formula  symmetry  case  functional  remark  result
β-silicon nitride  -  point defect Vac_{N}, charge -2, spin 1/2, on the N site with 3 Si at a mean 1.74 Å, about Cs symmetry, nucleus: Si with 3 N at 1.83 to 1.91 Å and 2 Si at 2.47 Å, with the most spin  DD-PBE0 on HSE06 geometries  -  N↑ − N↓ in the atom's Voronoi cell 0.234 electrons
4H-silicon carbide  -  Fᵢ–O_{C} center, 4H polytype, charge 0, spin 1/2, on the quasi-cubic site of C, about Cs symmetry, nucleus: Si with 4 C at 1.87 to 1.89 Å, 2.73 Å from the atom with the most spin, mean of 2 alike  DFT-HSE06  -  N↑ − N↓ in the atom's Voronoi cell 0.058 electrons; s-orbital spin population in the atom's PAW sphere 0.001 electrons; PAW-sphere p spin population of the atom 0.004 electrons; atomic d spin population ρd (PAW sphere) 0.013 electrons
silicon  -  point defect Mnᵢ, charge +1, spin 2, about C3v symmetry, nucleus: Si with 4 Si at 2.35 to 2.43 Å and 1 Mn at 2.40 Å, 2.4 Å from the atom with the most spin  DD-PBE0 on HSE06 geometries  -  N↑ − N↓ in the atom's Voronoi cell 0.059 electrons
monoclinic hafnium oxide  -  Vac_{O}–Si_{Hf} center, charge -1, spin 1/2, on the O site with 3 Hf at a mean 2.08 Å, about C1 symmetry, nucleus: Hf with 6 O at 2.02 to 2.20 Å, 3.42 Å from the atom with the most spin  DFT-HSE06  -  N↑ − N↓ in the atom's Voronoi cell 0.040 electrons; s-orbital spin population in the atom's PAW sphere 0.001 electrons; PAW-sphere p spin population of the atom 0.001 electrons; atomic d spin population ρd (PAW sphere) 0.018 electrons
tetragonal rutile tin dioxide  -  point defect Ga_{Sn}, charge 0, spin 1/2, about C2v symmetry, nucleus: Sn with 6 O at 2.05 to 2.09 Å, 3.72 Å from the atom with the most spin, mean of 2 alike  r²SCAN on HSE06 geometries  -  N↑ − N↓ in the atom's Voronoi cell -0.001 electrons
alpha-alumina  No. 167  point defect Feᵢ, charge 0, spin 1, about S6 symmetry, nucleus: O with 4 Al at 1.85 to 2.05 Å and 1 Fe at 2.13 Å, 2.13 Å from the atom with the most spin, mean of 6 alike  r²SCAN on HSE06 geometries  -  N↑ − N↓ in the atom's Voronoi cell 0.023 electrons
sinoite (disilicon dinitride oxide)  -  point defect O_{N}, charge -2, spin 1/2, about C1 symmetry, nucleus: Si with 2 O at 1.71 to 1.75 Å and 2 N at 1.75 to 1.81 Å, 2.83 Å from the atom with the most spin  DD-PBE0 on HSE06 geometries  this charge is never the stable one  N↑ − N↓ in the atom's Voronoi cell 0.188 electrons
ordered Hf₀.₅Zr₀.₅O₂  No. 7  point defect Ga_{Hf}, polar orthorhombic phase, Hf and Zr in alternate (001) planes, charge 0, spin 1/2, about C1 symmetry, nucleus: Hf with 7 O at 2.03 to 2.28 Å, 3.77 Å from the atom with the most spin  DD-PBE0 on HSE06 geometries  a lower, rearranged state exists  N↑ − N↓ in the atom's Voronoi cell -0.001 electrons